Computed values

r²SCAN+rVV10 predicts that AlB2 (10-12) (P6/mmm) on a GeO2 (110) (P4_2/mnm) substrate has a shortest distance across of 1.71 Å and an interface dipole of -1.69 eV.
r²SCAN+rVV10 predicts that P63/mmc Sr(0001) on P63/mmc AuSn(0001) has a shortest distance across of 3.05 Å.
r²SCAN+rVV10 predicts that ThIr5 (0001) (P6/mmm) on an AlSb (111)B (F-43m) substrate has a shortest distance across of 2.50 Å and an interface dipole of 0.305 eV.
r²SCAN+rVV10 predicts that PtCoO2 (0001) (R-3m) on an Al2O3 (11-23) (R-3c) substrate, coincidence cell 2 has a shortest distance across of 2.12 Å and an interface dipole of 1.78 eV.
r²SCAN+rVV10 gives MoTe2 (001) (P2_1/m) on a ZrO2 (11-1) (P2_1/c) substrate a shortest distance across of 3.03 Å and an interface dipole of -0.456 eV.
r²SCAN+rVV10 predicts that Co (0001) (P6_3/mmc) on a HgF2 (111) (Fm-3m) substrate has a shortest distance across of 2.02 Å and an interface dipole of -1.38 eV.
r²SCAN+rVV10 gives TaB (010) (Cmcm) on a BeTe (110) (F-43m) substrate a shortest distance across of 2.09 Å and an interface dipole of 0.0598 eV.
r²SCAN+rVV10 predicts that MoTe2 (001) (P2_1/m) on a BaMg2Sb2 (0001) (P-3m1) substrate, coincidence cell 2 has a shortest distance across of 2.96 Å and an interface dipole of 0.525 eV.
r²SCAN+rVV10 gives WC (10-10) (P-6m2) on a Ge (111) (Fd-3m) substrate, coincidence cell 2 a shortest distance across of 2.00 Å and an interface dipole of 0.528 eV.
r²SCAN+rVV10 gives MoB (001) (I4_1/amd) on an AlN (10-10) (P6_3mc) substrate a shortest distance across of 2.12 Å and an interface dipole of 0.0821 eV.
r²SCAN+rVV10 gives FeNi (100) (P4/mmm) on a SrZrO3 (110) (Pm-3m) substrate a shortest distance across of 1.90 Å and an interface dipole of 1.20 eV.
r²SCAN+rVV10 gives Fd-3m ZnGa2O4(100) on F-43m GaAs(100), fit 2 a shortest distance across of 1.89 Å and an interface dipole of -0.0249 eV.
r²SCAN+rVV10 gives Pm-3m SrTiO3(100) on F-43m CdS(100) a shortest distance across of 2.91 Å.
r²SCAN+rVV10 gives Nb2AlC (0001) (P6_3/mmc) on a GaN (10-10) (P6_3mc) substrate a shortest distance across of 2.09 Å and an interface dipole of 0.416 eV.
r²SCAN+rVV10 gives Co (0001) (P6_3/mmc) on a CdF2 (111) (Fm-3m) substrate a shortest distance across of 2.16 Å and an interface dipole of 0.0602 eV.
r²SCAN+rVV10 predicts that Ti (10-11) (P6_3/mmc) on a CaPtO3 (110) (Cmcm) substrate has a shortest distance across of 1.84 Å and an interface dipole of -1.27 eV.